Calculated properties

* Zn2BaO3 (space group Immm, No. 71), (011)-oriented surface: r²SCAN (remark: on (011), with the saddle 1.01 eV below the gas) barrier to splitting gaseous H2O in the try's functional 0.00 eV
* corundum-type In2O3 (space group R-3c), (0001) surface: r²SCAN (remark: on (0001), with the saddle 0.78 eV below the gas) barrier to splitting gaseous H2O in the try's functional 0.00 eV
* SrCoRuO5 (space group C2/c), (11-2) surface: r²SCAN (remark: on (11−2), with the saddle 0.46 eV below the gas) barrier to splitting gaseous H2O in the try's functional 0.00 eV